pristine Mo(110), surface Mo atom (bonded to H and 10 Mo, and to C and Ga of the adsorbate; 0.1 Å above the adsorbate-free surface's top heavy atom; one of 2 alike) beside intact adsorbed GaEt3, adsorbed at an areal density of 0.89/nm² | r2SCAN on r2SCAN+rVV10 geometries (remark: at best metastable, as a reacted form is lower) | net Bader charge of the molybdenum atom in the ground state 0.15 e | final-state Bader charge of Mo, including the core-hole charge -0.31 e